Computed values

In on the P site in zinc-blende InP (charge -2, atom: P with 4 In at 2.52 to 2.59 Å, 4.3 Å from the defect) was studied in PBEsol ΔSCF on r2SCAN geometries (remark: such values missed their lab check, which had only other elements; one k-point can split like atoms by about 0.3 eV), where its P 2p core-level shift relative to the perfect crystal equals -0.54 eV.
O on P's site next to Zn on Ga's site in zinc-blende GaP [F-43m] (charge 0, atom: P with 1 Zn at 2.29 Å and 3 Ga at 2.34 to 2.36 Å, 2.3 Å from the defect) was studied in r2SCAN ΔSCF (remark: such values missed their lab check, which had only other elements; one k-point can split like atoms by about 0.3 eV), where its P 2p core-level shift relative to the perfect crystal equals -0.24 eV, its P 2p initial-state CLS vs. defect-free bulk equals -0.28 eV and its final-state contribution to the P 2p core-level shift relative to the perfect crystal equals 0.04 eV.